r²SCAN+rVV10 gives the (011) face of KPtGa4Ge2 in Pmm2 a surface energy of 0.8 J/m². HSE gives GaTi4Ge2SbO16 in Pmma a calculated band gap with spin-orbit coupling of 1.41 eV. r²SCAN+U predicts that MnMo2O4 in Fd-3m has a bulk modulus of 156 GPa. r²SCAN predicts that Cd17Al2Si6O32 in P-1 has a calculated band gap of 1.9 eV. r²SCAN gives ordered Hf0.25Zr0.75O2 in P-1 a net moment of 0.0 μB per atom. r²SCAN predicts that Mo2GeB2 in Pmmn has a volume of 11 Å³ per atom. r²SCAN predicts that NiRhP6 in C2/m has a shear modulus of 90 GPa and a Young's modulus of 222 GPa. r²SCAN predicts that Li10Ca2O7 in P-3m1 has a volume of 9 Å³ per atom. r²SCAN predicts that KNbTeO6 in P312 has an energy of formation of -2.0 eV per atom. r²SCAN gives the (001) face of Mo3Au2Si6 in I4/mmm a work function of 4.9 eV. LDA predicts that 4H-GaAs in P63mc has a bulk modulus of 74 GPa. In experiments on GaAs (F-43m), the bulk modulus is 74.9 GPa (300 K). r²SCAN+rVV10 gives AgCrP2S6 in P2/c a bulk modulus of 32 GPa.